DFT results

## Ca2RhIn3 (#194)
r²SCAN results
E_f: -0.6 eV per atom

## RbCO2 (#55)
GGA-PBEsol results
E_f: -1.6 eV per atom

## Sr2Pd6CuAg3 (#187)
r²SCAN results
E_f: -0.4 eV per atom

## MgZn2Se3 (#119)
vdW-DF3-opt1 results
remark: doubtful: it includes the strain energy of another functional's geometry
E_f: -0.9 eV per atom

## Ba2WO5 (Pnma)
rVV10 results
remark: doubtful: it includes the strain energy of another functional's geometry
E_f: -2.9 eV per atom

## Ti4In3 (#176)
PET-OMat-S (machine-learned potential) results
E_f: -0.1 eV per atom

## LaNi2GeSb (#129)
PET-OMat-S (machine-learned potential) results
E_f: -0.7 eV per atom

## As7P5Te12 (Cm)
rVV10 results
E_f: 0.1 eV per atom

## WSiO4 (I41md)
WC results
remark: doubtful: it includes the strain energy of another functional's geometry
E_f: -2.3 eV per atom

## BaCa3Ge2 (#26)
DFT-LDA results
remark: doubtful: it includes the strain energy of another functional's geometry
E_f: -0.6 eV per atom

## Zr5Ni2Pt (#115)
r²SCAN results
E_f: -0.3 eV per atom

## Pb2Bi2AsPO10 (#1)
r2SCAN+rVV10 results
E_f: -1.7 eV per atom

## Zr4Mo4SiGe3 (Pm)
r²SCAN results
E_f: -0.7 eV per atom

## Zr4IrPt (#124)
r2SCAN+SOC results
remark: doubtful: it includes the strain energy of another functional's geometry
E_f: -0.8 eV per atom

## SrLa2Cu4Ag2 (#38)
GGA-PBEsol results
E_f: -0.1 eV per atom

## Rb3K3Cd6As4P2 (#12)
PET-OMat-S (machine-learned potential) results
E_f: -0.4 eV per atom